## gas-phase ligand exchange Al(CH3CH(CH3)O)(CH3)2 + SiH3N(CH3)2 → Al(N(CH3)2)(CH3)2 + SiH3OCH(CH3)2
ωB97M-V//ωB97X-D3(BJ) results
remark: not checked against measurements
heat of reaction ΔH at 298 K: 6.0 kJ mol⁻¹
Δ$_r$G(100 °C, 1 bar): 11.7 kJ mol⁻¹
Δ$_r$G(200 °C, 1 bar): 12.9 kJ mol⁻¹
Δ$_r$G(300 °C, 1 bar): 14.1 kJ mol⁻¹
Δ$_r$G(400 °C, 1 bar): 15.2 kJ mol⁻¹

## the gas-phase reaction HfCl4 + cyclo[NHSiH2NHSiH2] → Hf(cyclo[NSiH2NHSiH2])Cl3 + HCl, second reactant: a molecular model of a silazane ring of two Si; surface modeled: silicon nitride
r2SCAN-D4//ωB97X-D3(BJ) results
remark: not checked against measurements; a structure keeps a stray imaginary mode
heat of reaction ΔH at 298 K: 48.9 kJ mol⁻¹

## the gas-phase reaction OCHCHCO → CHCHO + CO
rev-vdW-DF2//PBE0-D3(BJ) results
remark: not checked against measurements; a species has a lower, rearranged form
ΔH$_{rxn}$ at 298 K: 350.5 kJ mol⁻¹

## gas-phase reaction Ta(CH3O)5 → TaO(CH3O)4 + CH3
PBE0-D3(BJ) results
remark: not checked against measurements
ΔH$_{rxn}$ at 298 K: 353.6 kJ mol⁻¹
Δ$_r$S(298 K, 1 bar): 165 J/(mol K)

## vapor-phase conversion of B(CH3)3 and AlCl3 into BCl(CH3)2 and Al(CH3)Cl2 by exchange of ligands
CCSD(T)//ωB97X-D3(BJ) results
remark: not checked against measurements
heat of reaction ΔH at 298 K: 43.3 kJ mol⁻¹

## gas-phase reaction SeHMe → Se + CH4
ωB97M-V//PBE0-D3(BJ) results
remark: not checked against measurements
heat of reaction at 298 K (ΔH, negative if exothermic): 134.8 kJ mol⁻¹
Gibbs free energy of reaction at 298 K and 1 bar: 106 kJ mol⁻¹
Gibbs free energy of reaction at 500 K and 1 bar: 87 kJ mol⁻¹
Gibbs free energy of reaction at 700 K and 1 bar: 68 kJ mol⁻¹

## gas-phase reaction BH2I → BI + H2
ωB97M-V//PBE0-D3(BJ) results
remark: not checked against measurements
ΔH$_{rxn}$ at 298 K: 289.4 kJ mol⁻¹

## the gas-phase reaction AlBrI2 → AlBrI + I
r2SCAN-D4//PBE0-D3(BJ) results
remark: not checked against measurements
ΔH$_{rxn}$ at 298 K: 312.5 kJ mol⁻¹

## gas-phase reaction CH3C(CH2)NC(CH3)NC(CH3)CH3 → CH3C(CH3)NC(CH3)NH + CH2CCH2
PBE0-D3(BJ) results
remark: not checked against measurements
ΔH$_{rxn}$ at 298 K: 151.7 kJ mol⁻¹
Δ$_r$S(298 K, 1 bar): 171 J/(mol K)

## abstraction reaction TiF$_4$ + SiCl$_3$ → TiF$_3$ + SiCl$_3$F in the gas phase
PBE0-D3(BJ)//ωB97X-D3(BJ) results
remark: the same calculation in ωB97M-V missed its lab check on transition metals' reaction enthalpies
heat of reaction ΔH at 298 K: -80.2 kJ mol⁻¹

## gas-phase reaction Al(C2H5)2(EtCp) → Al(cyclo[C(CH2)CHCHCHCH])(C2H5)2 + CH3
r2SCAN-D4//PBE0-D3(BJ) results
remark: not checked against measurements
ΔH$_{rxn}$ at 298 K: 278.7 kJ mol⁻¹

## the gas-phase oxidative addition CuI + NH3 → CuH(NH2)I
ωB97M-V//ωB97X-D3(BJ) results
remark: this method missed its lab check on transition metals' reaction enthalpies; a species has a lower, rearranged form; a species is a high-lying triplet, not what would really form
heat of reaction ΔH at 298 K: 223.7 kJ mol⁻¹
Δ$_r$G(100 °C, 1 bar): 263.6 kJ mol⁻¹
Δ$_r$G(200 °C, 1 bar): 274.2 kJ mol⁻¹
Δ$_r$G(300 °C, 1 bar): 284.6 kJ mol⁻¹
Δ$_r$G(400 °C, 1 bar): 294.7 kJ mol⁻¹

## formation of RuH(SiHCl$_2$)(CO)$_3$ from Ru(CO)$_3$ and SiH$_2$Cl$_2$ by gas-phase oxidative addition
r2SCAN-D4//ωB97X-D3(BJ) results
remark: the same calculation in ωB97M-V missed its lab check on transition metals' reaction enthalpies
heat of reaction ΔH at 298 K: -185.8 kJ mol⁻¹

## gas-phase reaction WF6 + B(OH)(OSiH3)2 → W(OB(OSiH3)2)F5 + HF, second reactant: a molecular model of boron's hydroxyl; surface modeled: silica
PW6B95-D3(BJ)//ωB97X-D3(BJ) results
remark: not checked against measurements
heat of reaction ΔH at 298 K: 4.4 kJ mol⁻¹

## the gas-phase reaction V(OiPr)4 → V(OH)(OiPr)3 + propene
ωB97M(2)//PBE0-D3(BJ) results
remark: not checked against measurements
heat of reaction at 298 K (ΔH, negative if exothermic): 78.2 kJ mol⁻¹

## the gas-phase reaction GaMe2(NHMe) → GaHMe2 + HN=CH2
CCSD(T)//PBE0-D3(BJ) results
remark: not checked against measurements
heat of reaction at 298 K (ΔH, negative if exothermic): 157.0 kJ mol⁻¹

## the gas-phase reaction SiH2Cl2 + HF → SiH2FCl + HCl
ωB97M(2)//PBE0-D3(BJ) results
heat of reaction at 298 K (ΔH, negative if exothermic): -45.0 kJ mol⁻¹

## gas-phase silylation SiH2Cl2 + SiH2Cl2 → SiHCl2SiHCl2 + H2
PBE0-D3(BJ)//ωB97X-D3(BJ) results
remark: not checked against measurements
heat of reaction ΔH at 298 K: 7.8 kJ mol⁻¹

## gas-phase reaction Mo((CH3)3CN)2(N(CH3)2)2 → MoH((CH3)3CN)2(N(CH3)2) + CH3NCH2
rev-vdW-DF2//PBE0-D3(BJ) results
remark: not checked against measurements
ΔH$_{rxn}$ at 298 K: 148.0 kJ mol⁻¹

## the gas-phase reaction CpH → Cp + H
r2SCAN-D4//PBE0-D3(BJ) results
ΔH$_{rxn}$ at 298 K: 325.0 kJ mol⁻¹

## gas-phase reaction HfCpCl3 + cyclo[NHSiH2NHSiH2] → Hf(cyclo[NSiH2NHSiH2])CpCl2 + HCl, second reactant: a molecular model of a silazane ring of two Si; surface modeled: silicon nitride
r2SCAN-D4//ωB97X-D3(BJ) results
remark: not checked against measurements; a structure keeps a stray imaginary mode
heat of reaction ΔH at 298 K: 58.3 kJ mol⁻¹

## vapor-phase conversion of AlF3 and AlCl3 into AlClF2 and AlCl2F by exchange of ligands
PBE0-D3(BJ)//ωB97X-D3(BJ) results
remark: not checked against measurements
heat of reaction ΔH at 298 K: -0.2 kJ mol⁻¹

## gas-phase reaction Te(vinyl)2 → TeH(vinyl) + C2H2
CCSD(T)//PBE0-D3(BJ) results
remark: not checked against measurements
heat of reaction at 298 K (ΔH, negative if exothermic): 143.8 kJ mol⁻¹

## gas-phase reaction Al(CH3CH(CH3)O)(CH3)2 + Si(OCH3)(OSiH3)3 → Al(OSi(OSiH3)3)(CH3CH(CH3)O)(CH3) + C2H6, second reactant: a molecular model of a methoxy group; surface modeled: silica
PW6B95-D3(BJ)//ωB97X-D3(BJ) results
remark: not checked against measurements; the new group bends back onto the metal, which a surface may not allow
heat of reaction ΔH at 298 K: -230.1 kJ mol⁻¹